Computed values

According to RPBE ΔSCF on r2SCAN+rVV10 geometries, a C atom (in C5H5; bonded to H and 2 C; one of 4 alike) of the adsorbed product of the step CoCp2 → Co(C5H5)* + C5H5* on clean Al(111) (areal coverage of 0.91 per square nanometer) (remark: its lab check passed, but had no case like this; the product may have lower forms) has an E_B(C 1s) (E_F = 0, calibrated to one experimental line) of 284.11 eV. According to DD-PBE0 on HSE06 geometries, a defect pair of hydrogen at an interstitial site and gallium-site silicon in zinc-blende GaP (F4̄3m) (charge +1, spin 1/2, about C3v symmetry, nucleus: P with 4 Ga at 2.34 to 2.36 Å, 3.56 Å from the atom with the most spin, mean of 3 alike) (remark: this charge is never the stable one) has an integrated spin magnetization in the atom's Voronoi volume of 0.015 electrons. According to DFT-LDA, wurtzite GaN with Zn on 16.7% of the cation sites and Zr on 16.7% of the cation sites ((0001) film at -2% biaxial strain, one quasi-random Ga32Zn8Zr8N48 cell, lowest unconstrained path found for polarization reversal in 48 formula units) (remark: not checked against measurements) has a polarization switching barrier of 103.9 meV per formula unit. According to PBEsol on HSE06 geometries, a defect pair of germanium-site yttrium and germanium-site phosphorus in alpha-quartz GeO₂ (P3₁21) (charge +1, spin 1/2, about C1 symmetry, nucleus: Ge with 4 O at 1.74 Å, 4.42 Å from the atom with the most spin) (remark: a lower, rearranged state exists; the isotropic part lacks core polarization) has an a_iso(⁷³Ge) of 1.30 MHz and a ⁷³Ge anisotropic hf coupling A_aniso (A∥ = A_iso + 2A_aniso) of -0.02 MHz. At the harmonic transition-state theory on r2SCAN+rVV10//rev-vdW-DF2 level, AlH(CH₃)₂* → AlH(CH₃)* + CH₃* on Al/Rh-terminated RhAl(110) with 15.8 Rh/nm² preadsorbed (lateral cell area: 1.01 nm²) (remark: the same calculation in rev-vdW-DF2 missed its lab check on clean surfaces' barriers; a bond is so stretched that an adsorbate may be little more than its pieces; a pose with a barely broken bond is lower; an adsorbed state may be short-lived; it may split as it lands; the barrier may be far too high, as the top wasn't joined to the reactant; no saddle, as the path falls straight to the products) shows a log₁₀ of the forward rate constant k_f (s⁻¹) at 200 °C of 9.0, a log₁₀ of the forward rate constant k_f (s⁻¹) at 300 °C of 9.5 and a log₁₀ of the forward rate constant k_f (s⁻¹) at 400 °C of 9.9. According to GGA-PBEsol, W randomly substituted for Rh in Rh (Fm3̄m) (5.8 defects per 100 lattice sites) has a typical nearest-neighbor distance d(W–W) of 3.46 Å, a typical nearest-neighbor distance from W to Rh of 2.62 Å and a typical nearest-neighbor distance d(Rh–Rh) of 2.65 Å. According to HSE, Fe on Ga's site near the interface of amorphous Al2O3 on amorphous InGaZnO4 (0.4 Å into the amorphous InGaZnO4 from interface 2, at a site bonded to 5 O, Fermi level at the VBM of amorphous InGaZnO4, against bcc Fe and α-Ga) (remark: one site in one model; a hybrid's energy for a metal is a doubtful reference; not checked against measurements) has an E_f (q = +1) of -0.72 eV, an E_f (q = 0) of 0.42 eV and an E_f (q = -1) of 3.34 eV. According to HSE, Ga on Zn's site next to Li on Zn's site in InGaZnO4 (P2/m) (Ga and Zn ordered in rows, charge +1, spin 1/2, about C1 symmetry, nucleus: In with 6 O at 2.15 to 2.26 Å, 3.11 Å from the atom with the most spin) has a ¹¹⁵In nuclear quadrupole coupling constant of 206 MHz, a η_EFG of 0.54, an integrated spin magnetization in the atom's Voronoi volume of -0.003 electrons, an integrated s spin density inside the atomic PAW sphere of -0.001 electrons and a p-projected spin magnetization within the atom's PAW sphere of -0.002 electrons. According to r²SCAN, C_i near the a-Al₂O₃/a-InGaZn₄O₇ interface (1.8 Å into the amorphous InGaZn4O7 from interface 1, bonded to 3 O at charge +4, bonded to 1 O + 2 Zn at charge 0, Fermi level at the VBM of amorphous InGaZn4O7, against graphite) (remark: one site in one model; a lower electronic state wasn't relaxed; not checked against measurements) has an E_f (q = 0) of 4.65 eV. According to r²SCAN, an O atom (bonded to 3 In and 1 Ga; 3.63 Å from the defect) at interstitial H (charge -1; as a hydroxyl; nearest metals Ga at 2.4 Å, Ga at 2.6 Å, In at 2.6 Å, Ga at 2.7 Å and In at 3.0 Å) in non-crystalline In-Ga oxide of metal composition In:Ga = 1:2 (remark: not checked against measurements; a learned potential made the glass; metals trap two of the electrons, and in HSE06 such forms are almost never as stable as charge +1; without the cell's charged background, about 0.2 eV higher per unit of positive charge; with the core hole its sign may differ) has an initial-state ΔBE(O 1s) vs. the O mean in the defect-free film of 0.28 eV and an O 1s binding energy shift in the initial-state approximation, relative to the same atom without the defect of 0.26 eV. At the r2SCAN on r2SCAN+rVV10 geometries level, intact adsorbed Mo(CO)6 on hydroxylated wurtzite ZnO(0001) with a bridging OH density of 5.6 × 10¹⁴ cm⁻² (areal coverage of 0.92 per square nanometer) (remark: the slab has an unscreened polarization field; a bond of the surface opens) shows a vacuum-level shift upon adsorption (vs. the adsorbate-free surface) of 2.22 eV. According to r2SCAN+rVV10, a (110)-oriented BaTiO₃/CaTiO₃ perovskite superlattice (1 and 1 cation planes in turn, stress-free, space group Amm2, pseudocubic axes a ≤ b) (remark: this method missed its lab check; functionals give different forms of the perovskite cell; the cell is polar, so this may be a frozen ferroelectric's response) has an a-axis soft-mode frequency of 222 cm^-1, a frequency of the b-polarised soft phonon of 199 cm^-1, a c-axis soft-mode frequency of 228 cm^-1, a relative weight of the soft mode in the phonon part of the permittivity (E ∥ a) of 0.47, a soft-mode fraction of the ionic dielectric constant along b of 0.56 and a soft-mode fraction of the ionic dielectric constant along c of 0.78.